DFT-r2SCAN predicts that N-site Si in nitratine (NaNO3) (1 in every 6 substituted) has a substitution energy of -3.84 eV.
PET-OMAD-S (machine-learned potential) predicts that C-site P (next to 3 Si and 1 Ta) in TaSiC2 (R3m) (1 in every 14 substituted) has a substitution energy of -0.20 eV.
PET-OMat-S (machine-learned potential) predicts that Zn-site Au in SrZn2Sb2 (P-3m1) (1 in every 12 substituted) has a substitution energy of 0.13 eV.
PET-OMat-S (machine-learned potential) predicts that Sn-site Al in a sheet of SnBiSbTe4 (1 in every 4 substituted) has a substitution energy of 0.19 eV.
DFT-PBEsol gives Fe-site Ir in löllingite (FeAs2) (1 in every 8 substituted) a substitution energy of -0.11 eV.
PBE+D3(BJ) gives W-site Sb in WMoSe4 (P-3m1) (1 in every 6 substituted) a substitution energy of 4.22 eV.
DFT-PBEsol predicts that Mg-site Bi (site 2 of 3) in Mg5ZnO6 (Cmmm) (1 in every 10 substituted) has a substitution energy of 7.70 eV.
DFT-PBE predicts that Fe-site Zn in CoFe (R-3m) (1 in every 16 substituted) has a substitution energy of -0.23 eV.
PW91 gives Ge substituting for In in InAlO3 (R3c) (1 in 8) (remark: doubtful: it includes the strain energy of another functional's geometry) a substitution energy of 1.68 eV.
MACE-MPA-0 (machine-learned potential) predicts that C substituting for P in B2PN (P-4m2) (1 in 8) has a substitution energy of -0.06 eV.
PET-OMat-S (machine-learned potential) predicts that B-site Al in BC2N (Pmm2) (1 in every 8 substituted) has a substitution energy of 4.05 eV.
PBE+D3(BJ) predicts that Mo-site Fe in MoVS4 (P-6m2) (1 in every 4 substituted) has a substitution energy of 2.69 eV.